Compound  Space group  Case  Theory  Remark  Result
Ga2O3 in the amorphous state  -  Ga atom (neighbours O at 1.85, 1.85 and 1.89 Å; H at 1.57 Å; nearest metal Ga at 2.97 Å; 1.57 Å from the defect) at interstitial H (charge -1; as H on metal; nearest metals Ga at 1.6 Å, Ga at 1.8 Å, Ga at 2.8 Å, Ga at 2.8 Å and Ga at 3.0 Å)  r2SCAN meta-GGA  such values missed their lab check; a learned potential made the glass; usually not the lowest form at this charge; includes a lasting rearrangement of the glass; the sign means little, as η is near 1  quadrupole coupling C_Q of ⁷¹Ga 9.6 MHz; field-gradient asymmetry η 0.98
aqueous H3O⁺-assisted acid hydrolysis of the Si-H bond in the Si model cluster Si(SiH3)F2-H  -  with 3 extra explicit water molecules and 1 M etchant, via an associative route  LC-ωPBE-D3(BJ)/SMD//B3LYP-D4  this method missed its lab check; the change with temperature is unreliable; probably too high, as the hydronium must stay beside the bond  log10 of the Eyring rate per bond in s⁻¹ (80 °C, 1 mol/L of etchant) -3.8; log10 of the Eyring rate per bond in s⁻¹ (160 °C, 1 mol/L of etchant) -2.6
alpha-GaN  -  Mn–F defect pair (Mn_Ga–F_i), charge +1, spin 1, about Cs symmetry, nucleus: F with 1 Mn at 1.85 Å and 2 Ga at 2.03 Å, part of the defect, 1.85 Å from the atom with the most spin  HSE06 hybrid DFT  may be spin-contaminated; in a test radical the isotropic part was over 25% off the all-electron value  principal ¹⁹F hyperfine value (smallest in size) 3.64 MHz; principal ¹⁹F hyperfine value (middle in size) 27.1 MHz; principal ¹⁹F hyperfine value (largest in size) 30.2 MHz; core-polarization part of the isotropic ¹⁹F hyperfine coupling 16.5 MHz
gas-phase ligand exchange Pt(CH3)3Cp + Si2H6 → PtH(CH3)2Cp + CH3SiH2SiH3  -  -  ωB97M-V on a saddle from the learned potential OrbMol-v2  not checked against measurements; DFT didn't confirm this saddle  transition-state electronic energy relative to the separated reactants (singlet path) 150.0 kJ/mol
hexagonal Ti  P6_3/mmc  Bi diffusing by the vacancy mechanism, Ti-site substitutional–vacancy pair, vacancy also on the Ti site  optB86b-vdW on r2SCAN geometries  the same calculation in r2SCAN missed its lab check on differences between solutes  activation energy of diffusion with equilibrium vacancies 2.40 eV; activation energy of diffusion at a fixed vacancy concentration 0.22 eV
shorted ferroelectric capacitor of (001)-oriented ZrO2 (space group Pca2_1) with NiO2-terminated LaNiO3(001) electrodes  -  8 cation layers thick, cubic perovskite LaNiO3 electrodes strained to the film, abrupt single-domain model, P relative to cubic fluorite  PBEsol in Quantum ESPRESSO on r2SCAN+rVV10 geometries  not checked against measurements; the electrode is strained by up to 5.7%; an electrode reconstructed; sensitive to spin; carriers spilled into the film in r2SCAN+rVV10, so barriers and fields reflect a pinned band edge, not the interface  out-of-plane electric field in the film (negative if it opposes the polarization) 0.0 MV/cm
the gas-phase ligand exchange HfHI3 + SiH4 → HfH2I2 + SiH3I  -  -  transition-state theory with Eckart tunneling on CCSD(T)//ωB97X-D3(BJ)  not checked against measurements; its basis overbinds saddles with such heavy atoms, so the barrier is probably too low  log10 of the rate constant in cm³ molecule⁻¹ s⁻¹ (100 °C, high-pressure limit) -26.9; log10 of the rate constant in cm³ molecule⁻¹ s⁻¹ (200 °C, high-pressure limit) -23.9; log10 of the rate constant in cm³ molecule⁻¹ s⁻¹ (300 °C, high-pressure limit) -22.1; log10 of the rate constant in cm³ molecule⁻¹ s⁻¹ (400 °C, high-pressure limit) -20.8
perovskite SrTiO3 with 4 Ba for Sr and 4 Zr for Ti in 8 formula units  -  one quasi-random cell, stress-free, space group P1  HSE06 on r2SCAN+rVV10 geometries  not checked against measurements  calculated band gap 4.2 eV
hydrogen-terminated silicon (100)-(2×1) with one hydrogen atom at each end of every dimer  -  band of the C-C stretch of CH3 bonded to C (mixed with the C-C stretch of CH2 bonded to C and Si; one mode per cell) at the reacting site after the step Si-H* + Si(nPr)Cl3 → Si-Si(nPr)Cl2* + HCl, computational cell 1.2 nm² in area  r2SCAN+rVV10  not checked against measurements; the product may have lower forms  infrared intensity (per cell, field normal to the surface) 0.2 km/mol
(01-12) facet of InF3  -  reaction In* + THF(g) → In(THF)* at a top In atom (originally bonded to 6 F), periodic surface cell, 1.17 nm² in area  HSE06-D3(BJ)//r2SCAN+rVV10  not checked against measurements  reaction energy of the ligand's uptake -0.99 eV
one-monolayer-thick SnS nanosheet adopting the SnS structure type  -  at +4% biaxial strain, in a form that is relaxed from a start with the two planes slid opposite ways, and the metals close together between the chalcogens, on the polar form's lattice  DFT (PBEsol)  not checked against measurements  energy relative to the polar form 343.78 meV per 4-atom cell
amorphous GaZnO_x (Ga/Zn = 1/2)  -  O atom (neighbours Ga at 1.91 Å (which has 4 O), Zn at 1.97 Å (4 O), Zn at 2.09 Å (4 O), Zn at 2.21 Å (4 O)), melt-quench model no. 5, without defects, 1 eV smearing, energy calibration from the experimental ZnO peak position  r2SCAN with half a core hole  such values missed their lab check; a learned potential made the glass  onset of the O K-edge absorption (where the cross-section reaches 0.25 Mb) 532.40 eV; centroid of the O K-edge absorption (over 528 to 548 eV) 538.59 eV; peak energy of the O K-edge absorption (1st of 3 peaks) 535.0 eV; peak energy of the O K-edge absorption (2nd of 3 peaks) 537.2 eV; peak energy of the O K-edge absorption (3rd of 3 peaks) 541.5 eV